Simulation summary

Hg7Se2Te5 [Cm], Bi substituting for Te (site 2 of 5), 6.67% Bi / vdW-DF-cx / calculated highest occupied to lowest unoccupied eigenvalue gap 0.000 eV
Pb4Se5Sn [R-3m, rhombohedral], S dopant on a Se site (site 2 of 3), doped with 20% sulfur / PBEsol / calculated highest occupied to lowest unoccupied eigenvalue gap 0.021 eV
β-dialuminium titanium pentaoxide, Cu dopant on an Al site, 1 of 12 replaced / HSE06 / calculated highest occupied to lowest unoccupied eigenvalue gap 2.474 eV
C40 moly disilicide, Rh dopant on a Si site, 1 of 18 replaced / revTPSS / calculated highest occupied to lowest unoccupied eigenvalue gap 0.000 eV
diamond-cubic Ge [Fd-3m], Li substituting for Ge, 3.12% Li / r2SCAN / calculated highest occupied to lowest unoccupied eigenvalue gap 0.000 eV
AgNiSO4F [P-1], neutral Ni-on-S antisite, 32-atom cell / r2SCAN (remark: doubtful) / calculated highest occupied to lowest unoccupied eigenvalue gap 0.194 eV
F6K4Pb [R-3c, rhombohedral], neutral Cu in an interstitial position, supercell of 44 atoms / CAM-B3LYP / calculated highest occupied to lowest unoccupied eigenvalue gap 4.439 eV / total spin moment per cell 1 Bohr magnetons / maximum spin magnetic moment on a single atom 0.214 Bohr magnetons
ClH2HgN [Pmma, orthorhombic], neutral native N interstitial, supercell of 40 atoms / evGW@r2SCAN / calculated highest occupied to lowest unoccupied eigenvalue gap 3.628 eV
Mo2STe3 [P-6m2], neutral S-on-Mo antisite (site 2 of 3), 36-atom cell / vdW-DF2 / calculated highest occupied to lowest unoccupied eigenvalue gap 0.000 eV
Cl6K3Y [R-3, rhombohedral], S dopant on a Cl site, 1 of 24 replaced / DD-PBE0 / calculated highest occupied to lowest unoccupied eigenvalue gap 4.569 eV / total spin moment per cell 1 Bohr magnetons / maximum spin magnetic moment on a single atom 0.524 Bohr magnetons
Sn4SeTe3 [Cmmm], neutral Se vacancy, 32-atom cell / r2SCAN / calculated highest occupied to lowest unoccupied eigenvalue gap 0.000 eV
BaBr2F8 [I-4], O substituting for F (site 2 of 4), 1 in 32 / r2SCAN50 / calculated highest occupied to lowest unoccupied eigenvalue gap 6.583 eV / total spin moment per cell 1 Bohr magnetons / maximum spin magnetic moment on a single atom 0.627 Bohr magnetons